Computed values

DFT (r2SCAN) predicts that a Zn atom (with a share of the trapped electrons; neighbours O at 1.86, 1.92 and 1.93 Å; nearest metal Zn at 2.81 Å; 3.41 Å from the defect) at an O vacancy (charge 0; the missing O was bonded to 4 Zn; nearest metals Zn at 1.6 Å, Zn at 1.7 Å, Zn at 1.8 Å, Zn at 2.0 Å and Zn at 3.4 Å) in non-crystalline In-Zn oxide of metal composition In:Zn = 1:5 (remark: a learned potential made the glass) has a Δns in the atomic sphere relative to the same atom without the defect of 0.06.
r2SCAN on HSE06 geometries predicts that C on O's site next to S on O's site in monoclinic HfO2 [P21/c] (charge -1, spin 1/2, on the O site with 4 Hf at a mean 2.20 Å and the O site with 3 Hf at a mean 2.08 Å, about C1 symmetry, nucleus: C with 4 Hf at 2.17 to 2.26 Å and 1 S at 2.39 Å, part of the defect and with the most spin) (remark: this charge is never the stable one; in a test radical the isotropic part was over 25% off the all-electron value) has a carbon-13 contact hyperfine coupling of 83.2 MHz and an axial component b of the carbon-13 hyperfine tensor (A∥ = a + 2b) of 46.9 MHz.
PBEsol ΔSCF on r2SCAN+rVV10 geometries predicts that a C atom (bonded to H and 2 C; one of 3 alike) of adsorbed RuCp2 (with a ligand detached from its metal) on AlN(10-10) (clean surface) (areal coverage of 1.08 per square nanometer) (remark: not checked against measurements; partly dissociated, with a bond stretched by over 18%) has a core-level C 1s binding-energy shift (relative to C bonded to H, 2 C and Ru in gaseous RuCp2) of -0.53 eV.
hybrid DFT (HSE06) predicts that oxygen vacancy in amorphous In–W–Zn–O (In:W:Zn = 3:1:2) (remark: a learned potential made the glass; probably too shallow; leaves out levels buried in the valence band; some of its traps are shallow in r2SCAN, and may ionise in a larger cell) has a standard deviation over sites of the occupied Kohn-Sham defect level, charge 0 of 0.52 eV.
DFT (r2SCAN) gives a free-standing 0.6 nm diameter [110] nanowire of HfN [Fm-3m] (8 atoms per repeat, as Hf4N4, 300 K, current along the wire) (remark: not checked against measurements; magnetic here, unlike the bulk, perhaps spuriously; another spin state competes) a Sharvin conductance at a Fermi-level offset of -0.2 eV of 1.48 G₀, a Sharvin conductance at a Fermi-level offset of -0.1 eV of 1.31 G₀, a Sharvin conductance at a Fermi-level offset of +0.1 eV of 1.35 G₀ and a Sharvin conductance at a Fermi-level offset of +0.2 eV of 1.97 G₀.
DFT (r2SCAN) gives the Be_Ga-Zr_Ga complex in beta-Ga₂O₃ [C2/m] (q = 0, at one 4-coordinate Ga site and one 6-coordinate Ga site, point group C1) an average Be–O bond length over 2 bonds to the defect Be of 1.651 Å and a net integrated spin magnetization of 0 μ_B.
PBEsol (partly with r2SCAN force constants) + T-matrix predicts that Mn on Mg's site in MgO [Fm-3m] (neutral, 5 unpaired electrons) (remark: not checked against measurements; leaves out scattering by the defect's spin or reorientation) has a lowest resonant phonon-scattering frequency, sharp or broad, from the scattering phase shifts of 5.6 THz.
rev-vdW-DF2 gives MoBr(ads) on Mo₃Si(110) with Si termination and a precoverage of 17.7 Si/nm² (A = 1.35 nm²) (remark: this method missed its lab check on clean surfaces; the surface itself rearranges; an adsorbed state may be short-lived; the search may have missed a lower arrangement of the layer) an E_form (ref. Mo(s), HBr(g), H₂(g)) of -1.31 eV and a ΔE_ads relative to the clean surface (positive = weaker adsorption) of -0.39 eV.
binary-encounter-Bethe (BEB) theory on G0W0 levels//ωB97X-D3(BJ) gives gaseous InMe(SiH3) (name: methyl(silyl)indium) (remark: not checked against measurements) a peak position of the electron-impact ionization cross section of 62 eV.
PBEsol (partly with r2SCAN force constants) + T-matrix and Boltzmann transport gives vanadium incorporated on the Si sublattice in beta-Si₃N₄ (direction-averaged, q = +1, n_def = 1e20 cm⁻³, carrier-phonon scattering not included) (remark: the same calculation in r2SCAN missed its lab check on dopants that give free carriers; the defect's scattering is probably a little low; this method makes the pure crystal's conductivity far too high) an additional thermal resistivity at 300 K of 3.9 m K/kW.
PW6B95-D3(BJ)//ωB97X-D3(BJ) predicts that the reaction of SiBrI₃ with HI to form SiI₄ and HBr in the gas phase has a heat of reaction ΔH at 298 K of 6.9 kJ mol⁻¹.
binary-encounter-Bethe (BEB) theory on G0W0 levels//ωB97X-D3(BJ) predicts that gaseous IrBr2 (name: iridium dibromide) (remark: not checked against measurements) has a σ_max (total electron-impact ionization) of 14.5 Å² and a peak position of the electron-impact ionization cross section of 64 eV.
rev-vdW-DF2 predicts that Mo(N(CH₃)₂)4(NH₃)* → Mo(N(CH₃)₂)4* + NH₃* on Mo/N-terminated β-Mo₂N(001) (remark: this method missed its lab check; the barrier may be far too high, as the path may not begin at the reactant's lowest pose; no saddle, as the path falls straight to the products; further bonds break past the saddle) has a barrier along the proposed path, relative to the adsorbed reactant of 0.28 eV.
PBE0-D3(BJ)/SMD//B3LYP-D4 predicts that the aqueous cleavage of the Si-Si bond of Si(OH)3-SiH2PH2 (a cluster model of phosphorus-doped silicon) by F⁻ (extra explicit waters: 3, etchant: 1 M, mechanism: associative) (remark: this method missed its lab check) has an effective activation Gibbs energy at 25 °C (maximum rise above the lowest preceding minimum, reactants included) of 49.0 kJ mol⁻¹ and a lg(k/s⁻¹) per bond from Eyring theory at 25 °C and c(etchant) = 1 mol/L of 4.2.
r2SCAN with half a core hole gives an O atom (neighbours Ga at 1.90 Å (which has 4 O), Zn at 1.97 Å (4 O), Zn at 2.02 Å (4 O), Zn at 2.09 Å (4 O); 1.88 Å from the defect) at an O vacancy (charge +2; the missing O was bonded to 1 Ga and 2 Zn; nearest metals Zn at 1.8 Å, Ga at 2.4 Å, Zn at 2.5 Å, Zn at 2.7 Å and Ga at 2.8 Å) in amorphous 1:3:6 indium-gallium-zinc oxide (remark: such values missed their lab check; a learned potential made the glass; includes a lasting rearrangement of the glass) an O K-edge onset energy relative to that of the same atom in the defect-free cell of 0.27 eV and a defect-induced shift of the same atom's O K-edge absorption centroid of -0.30 eV.
PBEsol on HSE06 geometries predicts that C on O's site next to Ti on In's site in bixbyite In2O3 [Ia-3] (charge +2, spin 1/2, on the In site with 6 O at a mean 2.19 Å, about C1 symmetry, nucleus: In with 5 O at 2.13 to 2.22 Å and 1 C at 2.46 Å, 2.46 Å from the atom with the most spin) has an indium-115 quadrupole coupling constant eQV_zz/h of 137 MHz and a Voronoi spin population of the atom of 0.046 electrons.
rev-vdW-DF2//r2SCAN+rVV10 predicts that Si₂Cl₆ on GaN(0001) with the top Ga atoms 75% OH- and 25% H₂O-covered (molecularly adsorbed at 0.95 per nm²) (remark: not checked against measurements; partly dissociated, with a bond stretched by over 18%; the slab has an unscreened polarization field; the surface is metastable, as it has a lower form; at best metastable, as a reacted form is lower in r2SCAN+rVV10; a bond of the surface opens) has an adsorption energy (negative if bound) of -0.73 eV.
optB88-vdW on rev-vdW-DF2 geometries predicts that an ordered monolayer of the amine C10H6F17N (R-NH2 → RNH2*, R = 1H,1H,2H,2H-perfluorodecyl) on pristine Ni(111) (coverage 3.21 molecules nm⁻², 1 per surface cell) (remark: not checked against measurements; noisy by about 0.05 eV) has a Φ_bare of 5.38 eV.
DD-RSH-CAM gives a Cd_In center in InSb a shortest Cd–Sb bond length, q = -1 of 2.79 Å and a Δr(Cd) from the lattice site, q = -1 of 0.02 Å.
DFT (r2SCAN) predicts that an O atom (bonded to 2 In and 1 Ga; 3.53 Å from the defect) at interstitial H (charge -1; as a hydroxyl; nearest metals In at 2.4 Å, Ga at 2.4 Å, In at 2.6 Å, In at 2.6 Å and In at 3.1 Å) in amorphous In-Ga oxide (In:Ga = 2:1) (remark: such values missed their lab check; a learned potential made the glass; metals trap two of the electrons, and in HSE06 such forms are almost never as stable as charge +1; includes a lasting rearrangement of the glass) has a nuclear quadrupole coupling constant C_Q of ¹⁷O of 5.66 MHz and a η (EFG) of 0.40.
r2SCAN+rVV10 gives S/ZrN(100) with 9.5 S atoms nm⁻² adsorbed on the originally clean surface (cell area 0.84 nm²) (remark: a rebuilt layer, which a real surface needn't reach; the slab may be too thin) a mean Bader charge per added sulfur atom bonded to 3 Zr of -0.99 e and a ⟨d(S–Zr)⟩ for added S bonded to 3 Zr of 2.547 Å.
HSE06 on r2SCAN geometries predicts that a Ga atom (bonded to 5 O; 2.42 Å from the defect) at interstitial H (charge +1; as a hydroxyl; nearest metals Ga at 2.4 Å, Ga at 2.4 Å, Ga at 2.8 Å, Zn at 2.9 Å and Ga at 3.0 Å) in amorphous In-Ga-Zn oxide (In:Ga:Zn = 1:4:1) (remark: such values missed their lab check; a learned potential made the glass) has a C_Q (e²qQ/h) of ⁷¹Ga of -18.0 MHz.
DFT (r2SCAN) gives diffusion of the Si self-interstitial along the coincidence interface of Si-terminated CoSi2(111) with N-terminated wurtzite AlN(000-1) (matched at 9:13 surface cells, rotated by 13.9°, AlN strained by 0.7% and 0.7%) (remark: this method missed its lab check; an idealized interface; the defect's lowest form includes an antisite, and might come apart) a defect segregation energy, E_seg, from the CoSi₂ bulk to the boundary (negative for attraction) of -1.60 eV.
r2SCAN-D4/SMD//B3LYP-D4 predicts that hydrolytic cleavage of the scandium–nitrogen bond of the ScN model compound ScCl₂(H₂O)-NHSc(OH)₂(H₂O) by H₃O⁺ in aqueous acid (3 additional explicit water molecules, 1 M etchant, hydrolysis) (remark: this method missed its lab check; includes the metal's uptake of water; the metal may hold too few waters; forms with a further bridge, which can be much lower, were left out) has a relative Gibbs energy of the pre-reactive complex (25 °C, separated reactants as zero) of -124.3 kJ mol⁻¹, a Gibbs energy of the transition state relative to the separated reactants (Sc-N breaks and 2 H transfers, 25 °C) of -68.1 kJ/mol and a free energy of the product complex with respect to the isolated reactants at 25 °C of -173.4 kJ mol⁻¹.